formula & space group & case & method & remark & result \\
\hline
Ca2Au2Pb & P4/mbm & (100) surface, 11.9 Å film & PBEsol & doubtful & electronic density of states near the Fermi level (within about 0.2 eV) 0.495 states/eV per atom \\
layered LiTiO$_{2}$ (11-20) surface & - & 4.3 Å film & PBEsol & - & electronic density of states near the Fermi level (within about 0.2 eV) 0.166 states/eV per atom \\
TiNiSi2 & Pmn21 & (100) surface, 3.8 Å film & LDA & - & electronic density of states near the Fermi level (within about 0.2 eV) 0.591 states/eV per atom \\
CuGa$_{2}$SiN$_{4}$ (11-20) surface & P-6m2 & 6.4 Å film & PBEsol & - & electronic density of states near the Fermi level (within about 0.2 eV) 0.321 states/eV per atom \\
VZn3 & Pm-3m & (111) surface, 4.3 Å film & LDA (VWN) & - & electronic density of states near the Fermi level (within about 0.2 eV) 1.174 states/eV per atom \\
B2 nickel monoaluminide & Pm-3m & - & PBEsol & - & electronic density of states near the Fermi level (within about 0.2 eV) 0.423 states/eV per atom; Fermi-surface average of v$_{F}$ 7.283 10⁵ m/s \\
hafnium tantalum niobium carbide HfTa$_{2}$NbC$_{4}$ & C2/m & - & PBEsol & - & electronic density of states near the Fermi level (within about 0.2 eV) 0.298 states/eV per atom; Voigt–Reuss–Hill shear modulus 220.2 GPa; E$_{VRH}$ 535.4 GPa; VRH Poisson's ratio 0.216; longitudinal sound velocity v$_{l}$ (polycrystalline) 6.949 km/s; speed of sound (shear waves, polycrystal) 4.183 km/s \\
hafnium tantalum carbide HfTaC$_{2}$ & R-3m & (11-20) facet, 9.6 Å film & PBE & - & electronic density of states near the Fermi level (within about 0.2 eV) 0.360 states/eV per atom \\
Ga$_{3}$N$_{2}$As & I-4m2 & - & PBE & - & electronic density of states near the Fermi level (within about 0.2 eV) 0.095 states/eV per atom \\
TaMo3N4 & P-3m1 & (10-10) surface, 12.3 Å film & PBEsol & - & electronic density of states near the Fermi level (within about 0.2 eV) 0.464 states/eV per atom \\
PtNiGe2 & - & (010) film, about 11 Å thick (on the ordered crystal's own axes) & PBEsol & - & electronic density of states near the Fermi level (within about 0.2 eV) 0.372 states/eV per atom \\
iridium palladium nickel germanide IrPd$_{2}$NiGe$_{2}$ & P2$_{1}$/m & (010) facet, 5.7 Å film & PBE & - & electronic density of states near the Fermi level (within about 0.2 eV) 0.579 states/eV per atom \\
Nb-Mn compound NbMn & Cmmm & - & PBE & - & electronic density of states near the Fermi level (within about 0.2 eV) 1.098 states/eV per atom; Fermi-surface average of v$_{F}$ 3.895 10⁵ m/s; spin polarization P close to the Fermi level 36.24 %; largest atomic spin magnetic moment 0.736 μB \\
WMoB4 & R3m & (11-20) surface, 7.5 Å film & PBEsol & - & electronic density of states near the Fermi level (within about 0.2 eV) 0.441 states/eV per atom \\
LiHg3 & P63/mmc & (0001) surface, 4.7 Å film & rev-vdW-DF2 & - & electronic density of states near the Fermi level (within about 0.2 eV) 0.416 states/eV per atom \\
niobium(IV) selenide (NbSe$_{2}$) & P6$_{3}$/mmc & atomically thin sheet, 1 layer & vdW-DF-C09 & - & electronic density of states near the Fermi level (within about 0.2 eV) 0.908 states/eV per atom \\